With DFT-PBEsol, we obtain for Y2Co2Ga (P4/mbm, #127) a calculated bandgap energy of 0.0 eV.
Calculations on CaMg2Rh (Pnma, #62) with DFT-HSE06 yield a calculated bandgap energy of 0.0 eV.
Calculations on a freestanding sheet of WVS4 (Pmma, #51) (1L nanosheet) with r2SCAN+D3(BJ) yield a calculated bandgap energy of 0.0 eV.
With vdW-DF2, we obtain for TaNbCo2 (P21/m, #11) a calculated bandgap energy of 0.0 eV.